Calculated properties

formula	theory	remark	d_Si–F of the adsorbed species [Å]
SiFCH3* on Si/Ti-terminated Ti5Si3(0001)	rev-vdW-DF2	the program warned about an electronic state	1.80